Simulation summary

TiCrO4 (Pmn21) by PBEsol → electronic density of states near the Fermi level (within about 0.4 eV) 0.195 states/eV per atom, electron spin polarization in an energy window around E_F 99.77 %, largest local magnetic moment (spin contribution) 1.633 μB